Calculated properties

1. the gas-phase dissociation Zr(OiPr) → Zr + OiPr: ωB97M-V//ωB97X-D3(BJ) (remark: not checked against measurements; an atom's spin-orbit lowering may be too small) dissociation energy at 0 K 4.84 eV